According to PW91, a (100)-oriented surface of GePb2 [I-4m2] (slab thickness = 9.3 Å) (remark: doubtful: it includes the strain energy of another functional's geometry) has a surface energy γ of 0.14 J/m^2.